Calculated properties

CsNiS2 (No. 166)
functional: HISS
magnetic moment: 0.2 μB per atom

Ti2Nb2MoCo3 (No. 123), superlattice, 4/4 stacking
functional: r2SCAN meta-GGA
magnetic moment: 0.4 μB per atom

Ir2Co3 (I4/mmm)
functional: MGGAC
magnetic moment: 1.5 μB per atom

HfTiCo2Pd2In2 (P4mm), 1 + 1 superlattice
functional: GGA-PBEsol
magnetic moment: 0.1 μB per atom

hcp Ni (P63/mmc)
functional: DFT-LDA
magnetic moment: 0.6 μB per atom
measured: Ni (Fm-3m): saturation moment per atom 0.616 μB (near 0 K)

ErPdAsP (No. 129)
functional: PBEsol+U
remark: doubtful: the run may have ended in a false, metastable or unconverged electronic or spin state
magnetic moment: 0.6 μB per atom

Sc2Ru3Co (R-3m)
functional: LDA+SOC
magnetic moment: 0.1 μB per atom

CrSCl, 2D sheet, double layer, interlayer rotation 180°, Cl at the Cr top site
functional: TM
magnetic moment: 1.0 μB per atom

Sc2Mn2CoAl (No. 12)
functional: r2SCAN meta-GGA
magnetic moment: 0.8 μB per atom

WPt2Co (No. 63)
functional: GGA-PBEsol
magnetic moment: 0.1 μB per atom

MnCoFe2 (P4/mmm), 4 + 4 superlattice
functional: GGA-PBEsol
magnetic moment: 1.9 μB per atom

Zr2Fe (No. 139)
functional: TPSS
magnetic moment: 0.3 μB per atom

CrMoGe2O4 (R-3m), 1 + 1 superlattice
functional: GGA-PBEsol
magnetic moment: 0.4 μB per atom

Co6NiPt (No. 123), superlattice, 1/1 stacking
functional: HSE06 hybrid DFT
magnetic moment: 1.6 μB per atom

La2AlFeO6 (No. 225), superlattice, 1/1 stacking
functional: PBEsol+SOC
remark: doubtful: the run may have ended in a false, metastable or unconverged electronic or spin state
magnetic moment: 0.3 μB per atom

fcc Co
functional: r2SCAN meta-GGA
magnetic moment: 1.8 μB per atom
measured: saturation moment per atom 1.7 μB (fcc, approximate value)

GdZn2Si2 (No. 139)
functional: GGA-PBEsol
magnetic moment: 1.4 μB per atom

CoNi3Se2S2 (No. 35), superlattice, 1/1 stacking
functional: rVV10
magnetic moment: 0.2 μB per atom

Ta5VAu2 (No. 115)
functional: rMS-RPBEl
magnetic moment: 0.3 μB per atom

ZrMnCoPb (No. 216)
functional: r2SCAN+rVV10
remark: not the ground state; doubtful: the cells may be in different spin or electronic states, so their differences needn't come from the stated change
magnetic moment: 1.1 μB per atom

KGdSe2 (R-3m)
functional: r2SCAN meta-GGA
magnetic moment: 1.8 μB per atom

LiSmTe2 (No. 166)
functional: r2SCAN meta-GGA
remark: doubtful: the cell isn't fully relaxed
magnetic moment: 1.3 μB per atom

VSnO4 (No. 113), superlattice, 2/2 stacking
functional: optB86b-vdW+SOC
magnetic moment: 0.2 μB per atom

GdLuTi4Ir4 (No. 129), superlattice, 2/2 stacking
functional: GGA-PBEsol
magnetic moment: 0.7 μB per atom

CaUSi4 (Pmma), 2 + 2 superlattice
functional: GGA-PBEsol
remark: not the ground state
magnetic moment: 0.2 μB per atom

FeCoNi2 (No. 123)
functional: MS1
magnetic moment: 1.5 μB per atom

CoNiGa2 (No. 123), superlattice, 3/3 stacking
functional: HSE06 hybrid DFT
magnetic moment: 0.2 μB per atom

Er2Ir3Ga (No. 166)
functional: r2SCAN meta-GGA
magnetic moment: 1.0 μB per atom

Zr2Mn2Zn6CuHg (No. 160), superlattice, 1/1 stacking
functional: GGA-PBEsol
magnetic moment: 0.2 μB per atom

Mn4Al2InGa (P4/mmm), 1 + 1 superlattice
functional: GGA-PBEsol
magnetic moment: 1.2 μB per atom

Ti6CN2 (No. 162)
functional: HSE06 hybrid DFT
remark: doubtful
magnetic moment: 0.2 μB per atom

IrCoGe (No. 129)
functional: MS2
remark: doubtful: the cells may be in different spin or electronic states, so their differences needn't come from the stated change
magnetic moment: 0.6 μB per atom